Simulation summary

## Cs3TlNp2Se6 in C2/m
r2SCAN+rVV10 results
average Bader volume of Cs: 38.6 Å³
average Bader volume of Tl: 31.9 Å³
average Bader volume of Np: 21.1 Å³
average Bader volume of Se: 37.1 Å³

## Sc3AuO in I4/mcm
r²SCAN results
average Bader volume of Sc: 11.3 Å³
average Bader volume of Au: 36.9 Å³
average Bader volume of O: 12.0 Å³